{"formula": "Mo3Si", "sg": "Pm-3n, no. 223", "case": "chromium in an interstitial position", "xc": "DFT-r2SCAN", "q_Bader(Cr) [e]": 0.05, "μ(Cr) [μ_B]": 0, "relaxation volume ΔV_rel [Å3]": 18.4, "shortest Cr-Mo interatomic distance [Å]": 2.20, "shortest Cr-Si interatomic distance [Å]": 2.31}
{"formula": "Nb2N", "sg": "P-31m, no. 162", "case": "chromium diffusing by the vacancy mechanism, on Nb's site, paired with a vacancy of Nb", "xc": "DFT-r2SCAN", "net Bader charge of the Cr atom in the transition state [e]": 0.51, "local magnetic moment on Cr in the transition state [μ_B]": 1.52, "V_rel (saddle point) [Å3]": -6.8, "minimum Cr-N distance at the transition state [Å]": 2.03, "minimum Cr-Nb distance at the transition state [Å]": 2.50}